{"formula": "Ti6GeSi2", "sg": "P31m, trigonal", "case": "neutral V_Ge center, 54-atom simulation cell", "xc": "DFT-r2SCAN", "mean radial displacement of the defect's first coordination shell (positive outward) [Å]": -0.163, "max. displacement of host atoms [Å]": 0.334}